lithium beryllium silicate (123) surface (I-4)
functional: r2SCAN meta-GGA
surface energy per unit area: 1.36 J/m^2

MgBr2·6H2O (110) surface (C2/m)
functional: r2SCAN+rVV10
surface energy per unit area: 0.18 J/m^2

Mn5Si3-type Zr5Si3 (P63/mcm), (11-22) surface
functional: r2SCAN meta-GGA
surface energy per unit area: 1.91 J/m^2

Li1 P2 S6 Sb1 (0001) surface (R3)
functional: r2SCAN meta-GGA
surface energy per unit area: 0.03 J/m^2

SrSc2Se4 (P2/m), (011) surface
functional: r2SCAN+rVV10
surface energy per unit area: 0.66 J/m^2

Mg2 O6 Sb1 Y1 (010) surface (C2/m)
functional: r2SCAN meta-GGA
surface energy per unit area: 0.89 J/m^2

In1 La1 Sb2 (011) surface (Pnma)
functional: r2SCAN meta-GGA
surface energy per unit area: 0.63 J/m^2

Ac1 Be2 O5 Sm1 (001) surface (C2)
functional: r2SCAN meta-GGA
surface energy per unit area: 1.14 J/m^2

In1 Li1 Sn2 (101) surface (P4/mmm)
functional: r2SCAN meta-GGA
surface energy per unit area: 0.41 J/m^2

hafnium silicon telluride (001) surface (P4/nmm)
functional: r2SCAN meta-GGA
surface energy per unit area: 0.06 J/m^2

Cs2 Ge3 Hf3 O16 Rb1 Sb1 (110) surface (Cc)
functional: r2SCAN meta-GGA
remark: may be polar
surface energy per unit area: 0.84 J/m^2

C2 Re1 Ti1 (10-11) surface (P6_3/mmc)
functional: r2SCAN meta-GGA
surface energy per unit area: 2.07 J/m^2